Computed values

Task: estimate the r2SCAN result for WNi4Pt3 (space group C2/m).
Answer: B0 256 GPa